DFT results

## tailed-C7 adsorbed on Rh(211), tailed-C7: a ring of six bare carbon atoms with a seventh on it
rev-vdW-DF2 results
shortest C–Rh bond length between adsorbate and surface: 1.96 angstrom
longest carbon-carbon bond length in the adsorbate: 1.51 angstrom